{"formula": "one Nb atom on free-standing monolayer 1H-MoSe2 with a vacancy of one Mo and three of its Se neighbours (cut from the upper face)", "case": "where it lands from below", "xc": "r2SCAN+rVV10", "remark": "this method missed its lab check", "height above the sheet's mid-plane [Å]": -0.15}
{"formula": "rock salt ZnO with Li on 8.33% of the cation sites and Sc on 8.33% of the cation sites", "case": "stress-free, one quasi-random Zn40Li4Sc4O48 cell", "xc": "HSE06 on r2SCAN+rVV10 geometries", "remark": "this method missed its lab check", "calculated band gap (counting any defect levels) [eV]": 3.27}
{"formula": "CoSi", "sg": "P213", "case": "antisite disorder, long-range order parameter 0.90, where 1 is ordered and 0 random, begun with parallel moments", "xc": "PBEsol", "typical distance from Co to the nearest Co [Å]": 2.62, "typical distance from Co to the nearest Si [Å]": 2.28, "typical distance from Si to the nearest Si [Å]": 2.60}
{"formula": "wurtzite-type Al₀.₆₇Sc₀.₃₃N doped with zinc on 2.08% of the cation sites and oxygen on 2.08% of the anion sites", "case": "stress-free, one quasi-random Al31Sc16ZnN47O cell, lowest unconstrained path found for polarization reversal in 48 formula units", "xc": "r2SCAN+rVV10", "volume per cation site (at the transition state) [Å³]": 23.15, "c/a ratio (at the transition state)": 1.487, "calculated band gap (at the transition state) [eV]": 3.00}
{"formula": "bare (111)-oriented aluminum surface", "case": "C atom (bonded to H, 2 C and Zr; one of 5 alike) of intact adsorbed ZrCp(NMe2)3, coverage 0.91 per nm²", "xc": "r2SCAN ΔSCF on r2SCAN+rVV10 geometries", "remark": "its lab check passed, but had no case like this; partly dissociated, with a bond stretched by over 18%", "core-level C 1s binding energy (from the Fermi level, calibrated to one measured line) [eV]": 285.09}
{"formula": "the reaction CH3CH2OH* + Cl* → CH3CH2O* + HCl* on Ir(111) precovered with 7.8 Cl per nm²", "case": "1.03 nm² cell", "xc": "rev-vdW-DF2", "remark": "the barrier may be too high, as the path starts above the reactants' lowest state; the layer rearranges into a higher form than its reference, and a lower one may exist; the search may have missed a lower arrangement of the layer", "O-H distance in the transition state (breaking bond) [Å]": 1.28, "H-Cl distance in the transition state (forming bond) [Å]": 1.49, "magnitude of the transition state's imaginary frequency (rigid slab) [cm-1]": 367, "net Bader charge on the adsorbate in the transition state [e]": -0.44, "zero-point correction to the forward barrier [eV]": -0.18}
{"formula": "a-InZnO (In:Zn = 1:2)", "case": "48 Zn atoms, defect-free, quenched sample 6", "xc": "HSE06 on r2SCAN geometries", "remark": "such values missed their lab check; a learned potential made the glass", "mean size of the quadrupole coupling C_Q of ⁶⁷Zn (over all) [MHz]": 19.9, "mean size of the quadrupole coupling C_Q of ⁶⁷Zn (over the 42 bonded to 4 O) [MHz]": 20.5, "mean size of the quadrupole coupling C_Q of ⁶⁷Zn (over the 6 bonded to 5 O) [MHz]": 15.4}
{"formula": "fluorinated m-HfO₂(-111) (18.3 F/nm²)", "case": "one impact of a neutral 25 eV Ar atom, incident at 55° from the normal, on a line that passes 1.85 Å from F 1.2 Å above the top and 0.91 Å from F 0.9 Å above the top, slab at 0 K", "xc": "r2SCAN+rVV10 on r2SCAN geometries", "remark": "not checked against measurements; one trajectory, not a mean", "lasting energy change (of the relaxed slab and whatever left it, at rest, over the untouched slab and the free projectile) [eV]": 0.65}
{"formula": "aqueous [Mn(H3SiO4)(OH)(H2O)4]", "case": "octahedral, sextet, ligand bound by 1 O, protonated at O ×3; ligand, in any protonation state: silicate", "xc": "B3LYP-D4/C-PCM with no outer waters", "O-H bond length of the most positive H [Å]": 0.971, "zero-point energy [kJ/mol]": 408.6, "coordination number of Mn": 6}
{"formula": "clean Si(100)-p(2×2) buckled-dimer surface after addition of 6.8 H atoms per nm²", "case": "recoil ejection of SiH from the surface, kick along the outward normal to the group SiH as a whole, which has 3 Si-Si bonds to the surface and whose Si lies 1.40 Å below the highest atom, 1.18 nm² cell at 0 K", "xc": "PBEsol on r2SCAN geometries", "remark": "the same calculation in r2SCAN missed its lab check on differences between elements' cohesive energies", "frozen-atom removal energy (to take neutral SiH far away with every atom frozen) [eV]": 7.16}
{"formula": "H-covered InN(0001)-2×2 with N adatoms", "case": "reaction Mg(C5H5)2(g) + H* → MgC5H5* + C5H6(g) (exchange with a surface group; the molecule's C atom bonds to the surface group's H atom, and the rest of the molecule stays on the surface) at a surface N adatom, 1.30 nm² cell", "xc": "RPBE//r2SCAN+rVV10", "remark": "not checked against measurements; a barrierless path may exist; a higher saddle may lie on the way; the saddle covers only a later part of the step; the saddle covers only part of the step", "reverse barrier (from the adsorbed products) [eV]": 0.52}
{"formula": "surface reaction TiBr₂_ads → TiBr_ads + Br_ads on C54-type TiSi₂(131) terminated by both Si and Ti atoms (axis convention a < b < c)", "xc": "RPBE//rev-vdW-DF2", "remark": "this method puts whole depositions too far uphill", "reaction energy (each species adsorbed separately) [eV]": 0.72}